At the N12 level, Rb2I2BrCl (space group Cm) (1 + 1 superlattice) shows an electron effective mass of 0.90 m0.